Calculations on the (11-20) facet of Ni-Ag-Cu-Al compound NiAgCu4Al2 (R3m) (10.3 Å thick film) with SevenNet-0 (machine-learned potential) yield an E_surf of 1.11 J/m². Calculations on the (0001) surface of RuIr2Co2 (R-3m) (10.5 Å film) with GGA-PBEsol yield an E_surf of 2.19 J/m². With HSE06 hybrid DFT, we obtain for the (110) surface of Ti13Ni2 (P-1) (8.3 Å film) (remark: doubtful: it includes the strain energy of another functional's geometry) an E_surf of 2.25 J/m². Calculations on the (11-20) facet of scandium chromium arsenide ScCrAs2 (R-3m) (7.5 Å thick film) with HSE06 hybrid DFT (remark: doubtful: it includes the strain energy of another functional's geometry) yield an E_surf of 1.34 J/m².